First-principles data

crystal	case	theory	remark	result
a-InGaZnO (In:Ga:Zn = 1:3:6)	Zn atom (with a share of the trapped electrons; neighbours O at 1.97, 2.00 and 2.01 Å; nearest metal Zn at 2.60 Å; 3.12 Å from the defect) at an O vacancy holding one H (charge -1; as H on metal; the missing O was bonded to 1 Ga and 3 Zn; nearest metals Ga at 1.7 Å, Zn at 2.0 Å, Zn at 2.7 Å, Zn at 3.1 Å and Zn at 3.2 Å)	LAK on r²SCAN geometries	such values missed their lab check; a learned potential made the glass; it may ionize in a larger cell; metals trap two of the electrons, and in HSE06 such forms are almost never as stable as charge +1	C_Q(⁶⁷Zn) -8.7 MHz; quadrupole asymmetry parameter η 0.47
MoOBr$_{3}$(ads) → MoOBr$_{2}$(ads) + Br(ads) on the Mo(111) surface	-	rev-vdW-DF2	this method missed its lab check	E$_{a}$ from the adsorbed reactant 0.03 eV